Simulation summary

Q: What does HSE06 give for As_Si-Mg_Si in 4H-SiC (4H polytype, charge +1, spin 1, on the hexagonal site of Si and the quasi-cubic site of Si, about Cs symmetry, nucleus: C with 3 Si at 1.84 to 1.85 Å and 1 Mg at 2.11 Å, 3.49 Å from the atom with the most spin, mean of 2 alike)?
A: The smallest-magnitude principal value of the ¹³C hyperfine tensor is 0.50 MHz, the A(¹³C) principal value (second largest in magnitude) is -1.48 MHz, the largest-magnitude principal value of the ¹³C hyperfine tensor is 51.9 MHz and the core spin-polarisation contribution to the ¹³C Fermi contact term is -21.2 MHz.